Computed values

Within rev-vdW-DF2, the reaction cyclo[C(C(C)(CH))CCC(CH3)(O)CHCH]* + O* → cyclo[C(C(C)2)CCC(CH3)(O)CHCH]* + OH* on Ru(10-11) (remark: not checked against measurements) is found to have a reaction energy relative to isolated adsorbed species, without coadsorbate interactions of 0.80 eV.
the reaction CCHCHCCHCHC* + O* → CCHCHCCHCC* + OH* on Rh(211) was studied in RPBE//rev-vdW-DF2 (remark: not checked against measurements), where its reaction energy relative to isolated adsorbed species, without coadsorbate interactions equals 0.63 eV.
Within HSE06-D3(BJ)//r²SCAN+rVV10, the reaction Bi (adatom) + As (top layer) → Bi (top layer) + As (adatom) (an adatom's exchange into the top layer) on clean AlAs(110) (1.36 nm² cell) (remark: not checked against measurements) is found to have an E_rxn of 0.94 eV.
CH3N(CH3)CH2C(CH3)O(ads) → CH3N(CH3)CHC(CH3)O(ads) + H(ads) on Ni-terminated δ-Ni2Si(100) (axes b < a < c) was studied in RPBE//rev-vdW-DF2 (remark: not checked against measurements), where its reaction energy relative to isolated adsorbed species, without coadsorbate interactions equals 0.18 eV.
Within rev-vdW-DF2, Ti(C2H5)F3* + H* → TiF3* + C2H6* on Al-terminated Al3Ti(110) (remark: this method puts whole depositions too far uphill) is found to have a reaction energy relative to isolated adsorbed species, without coadsorbate interactions of 0.07 eV.
the reaction Ti(N(CH3)2)4* + H* → Ti(N(CH3)2)3* + HN(CH3)2* on Si-terminated C49-TiSi2(021) (axes a < c < b) was studied in RPBE//rev-vdW-DF2 (remark: this method puts whole depositions too far uphill), where its reaction energy relative to isolated adsorbed species, without coadsorbate interactions equals -0.97 eV.
Within optB88-vdW//r²SCAN+rVV10, the reaction MoCl5 → MoCl4* + Cl* at a full inhibitor layer of ethanol (bound by EtOH + OH* → C2H5O* + H2O; 5.9 per nm²), less one molecule per cell, on a-HfO2 slab with 6.7 surface OH per nm² (1.19 nm² cell) (remark: not checked against measurements; in the adsorbed product the ligand only bridges to the surface; one patch of a glass that a learned potential made; other bonds change too) is found to have an E(adsorbed products) − E(separated reactants) of -0.68 eV.
The reaction Si-O + HF → Si-F + H-O of one molecule with one Si-O bond in Si4O5N2 glass (mean over 3 typical bonds) was studied in r²SCAN on r²SCAN+rVV10 geometries (remark: the same calculation in r2SCAN+rVV10 missed its lab check on reaction energies; a learned potential made the glass; at some sites the attacked bond doesn't fully break), where its energy of reaction from the separated gas molecule and glass, negative when energetically favored equals 0.48 eV.
Within rev-vdW-DF2, the reaction SiI* + H* → HI* + Si* on Si-terminated tetragonal WSi2(112) (remark: not checked against measurements) is found to have a reaction energy relative to isolated adsorbed species, without coadsorbate interactions of 1.33 eV.
the splitting of SiCl2SiCl3* into SiCl3* and SiCl2* on the CoSi2(111) surface with silicon as the outermost layer was studied in RPBE//rev-vdW-DF2 (remark: not checked against measurements), where its reaction energy relative to isolated adsorbed species, without coadsorbate interactions equals -0.63 eV.
Within PBE0-D3(BJ) on r²SCAN+rVV10 geometries, the reaction Si-O + H2O → Si-OH + H-O of one molecule with one Si-O bond in Al2SiO5 glass (at one 1.66 Å bond picked as typical, with the attacked Si bonded to 4 O, and the leaving O to 1 Si and 2 Al at angles of 106° and 116° to the bond) (remark: the same calculation in r2SCAN+rVV10 missed its lab check on reaction energies; a learned potential made the glass; other bonds change too; the search is unsure in glasses with a metal; the attacked bond doesn't fully break) is found to have an energy of reaction from the separated gas molecule and glass, negative when energetically favored of 0.93 eV.
The reaction [S]* + MoF6 → F* + [S]MoF5* at a full inhibitor layer of butanethiol (bound by BuSH → C4H9* + S* + ½ H2; 2.7 per nm²) on bare W(110) (1.48 nm² cell) was studied in optB88-vdW//r²SCAN+rVV10 (remark: not checked against measurements), where its E(adsorbed products) − E(separated reactants) equals -1.52 eV and its net reaction energy with reactants and products at infinite separation equals 3.81 eV.
the splitting of CH3OH* into CH3* and OH* on the TaSi2(10-12) surface with silicon as the outermost layer was studied in r²SCAN+rVV10//rev-vdW-DF2 (remark: not checked against measurements), where its reaction energy relative to isolated adsorbed species, without coadsorbate interactions equals -1.95 eV.
The reaction O-H* + Ru(cymene)(chd) → O-Ru(chd)(cymene·H)* (Ru(cymene)(chd) = (1,3-cyclohexadiene)(p-cymene)ruthenium) on a-TiO2 slab with 4.1 surface OH per nm² (1.46 nm² cell) was studied in r²SCAN+rVV10 (remark: not checked against measurements; one patch of a glass that a learned potential made), where its E(adsorbed products) − E(separated reactants) equals -0.91 eV.
The reaction C2H5* → H* + C2H4(g) (β-hydride elimination; the group's β H atom goes to a surface As atom that is bonded to its site) at two bonded surface atoms (Ga-C2H5 and bare As) on GaAs (110) surface, otherwise clean (1.35 nm² cell) was studied in RPBE//r²SCAN+rVV10 (remark: not checked against measurements), where its E_rxn to fully separated products equals 0.99 eV, its surface reaction energy excluding product desorption equals 1.11 eV and its energy needed to release the adsorbed product into the gas phase equals -0.12 eV.
hydrogen transfer from adsorbed SiHCl3 to the Si-terminated (10-11) surface of hexagonal MoSi2 to form adsorbed SiCl3 was studied in optB88-vdW//rev-vdW-DF2 (remark: not checked against measurements), where its reaction energy relative to isolated adsorbed species, without coadsorbate interactions equals -0.62 eV.
the reaction Ir(C2H4)(acac)* → Ir(acac)* + C2H4* on Ir(211) (acac: acetylacetonate) was studied in r²SCAN+rVV10//rev-vdW-DF2 (remark: this method puts whole depositions too far uphill), where its reaction energy relative to isolated adsorbed species, without coadsorbate interactions equals -0.42 eV.
The etch step (*Si)GeHF2 → *SiF + GeHF(g) (GeHF leaving) on Si(111), with one H on each top Si atom (1.15 nm² cell) was studied in HSE06-D3(BJ)//r²SCAN+rVV10 (remark: r2SCAN+rVV10 missed its lab check on desorption), where its ΔE to the separated products equals 1.32 eV.
Within r²SCAN+rVV10, the reaction O-H* + AlEt3 → O-AlEt2* + C2H6 (AlEt3 = triethylaluminium) on methylated amorphous SiO2 (a model of SiOCH), with 2.8 Si-CH3 and 1.4 OH per nm² (1.45 nm² cell) (remark: not checked against measurements; one patch of a glass that a learned potential made; the slab may have a lower form) is found to have an E(adsorbed products) − E(separated reactants) of -2.61 eV, a net reaction energy with reactants and products at infinite separation of -2.14 eV, a net reaction energy with reactants and products at infinite separation and the surface annealed of -2.35 eV and an energy cost of desorbing the volatile by-product of 0.47 eV.
Within optB88-vdW//rev-vdW-DF2, AlH(CH3)(ads) → Al(CH3)(ads) + H(ads) on RhAl(110) with mixed Al/Rh termination (remark: this method puts whole depositions too far uphill; a bond is so stretched that an adsorbate may be little more than its pieces) is found to have a reaction energy relative to isolated adsorbed species, without coadsorbate interactions of -0.07 eV.
the reaction Ni(EtCp)2* → Ni(EtCp)* + (EtCp)* on Ni/Si-terminated NiSi(111) was studied in r²SCAN+rVV10//rev-vdW-DF2 (remark: this method puts whole depositions too far uphill), where its reaction energy relative to isolated adsorbed species, without coadsorbate interactions equals -3.13 eV.
Within optB88-vdW//rev-vdW-DF2, the reaction SiHF* → SiH* + F* on Si-terminated NiSi2(111) (remark: not checked against measurements) is found to have a reaction energy relative to isolated adsorbed species, without coadsorbate interactions of -0.23 eV.
CH3CHCH2(ads) → CH3CHCH(ads) + H(ads) on Al-terminated θ-phase CuAl2(001) was studied in RPBE//rev-vdW-DF2 (remark: not checked against measurements), where its reaction energy relative to isolated adsorbed species, without coadsorbate interactions equals 0.14 eV.
the reaction Ti(CH3)I3* + H* → TiI3* + CH4* on Al-terminated γ-TiAl(110) was studied in r²SCAN+rVV10//rev-vdW-DF2 (remark: this method puts whole depositions too far uphill; the slab's lower magnetic state isn't used), where its reaction energy relative to isolated adsorbed species, without coadsorbate interactions equals 0.15 eV.
SiOC(CH3)(CHC(CH3)(O))* → acac* + Si* on the Co(0001) surface (acac: acetylacetonate) was studied in r²SCAN+rVV10//rev-vdW-DF2 (remark: not checked against measurements), where its reaction energy relative to isolated adsorbed species, without coadsorbate interactions equals 0.04 eV.
Within RPBE//rev-vdW-DF2, the reaction Ir(CH3NC(CH2)NCH3)(CO)2* → Ir(CO)2* + CH3NC(CH2)NCH3* on Si-terminated IrSi(011) (axes b < a < c) (remark: this method puts whole depositions too far uphill) is found to have a reaction energy relative to isolated adsorbed species, without coadsorbate interactions of -0.49 eV.
Within RPBE//rev-vdW-DF2, the reaction CHCC* → CH* + C2* on Al/Ni-terminated NiAl(110) (remark: not checked against measurements) is found to have a reaction energy relative to isolated adsorbed species, without coadsorbate interactions of 0.15 eV.
the reaction AlH2(Cp)* → AlH2* + (Cp)* on Al-terminated Al3Ta(110) was studied in rev-vdW-DF2 (remark: this method puts whole depositions too far uphill), where its reaction energy relative to isolated adsorbed species, without coadsorbate interactions equals 0.69 eV.
Within optB88-vdW//rev-vdW-DF2, SiHF2(ads) → SiF2(ads) + H(ads) on Si-terminated RhSi(011) (MnP type, axes b < a < c) (remark: not checked against measurements) is found to have a reaction energy relative to isolated adsorbed species, without coadsorbate interactions of -0.25 eV.
Within RPBE//rev-vdW-DF2, the reaction SiFCH3(a) → SiCH3(a) + F(a) on PtSi(011), Si termination, b < a < c axis convention (remark: not checked against measurements) is found to have a reaction energy relative to isolated adsorbed species, without coadsorbate interactions of -0.28 eV.
Within RPBE//rev-vdW-DF2, the reaction HCO* → CH* + O* on Si-terminated Mo3Si(110) (remark: not checked against measurements) is found to have a reaction energy relative to isolated adsorbed species, without coadsorbate interactions of -0.76 eV.
Within r²SCAN+rVV10, the reaction PCl3 → PCl2* + Cl* on clean Si0.5Ge0.5(100)-p(2×2) with buckled dimers (1.22 nm² cell) (remark: not checked against measurements; one random arrangement of the alloy) is found to have an E(adsorbed products) − E(separated reactants) of -2.87 eV.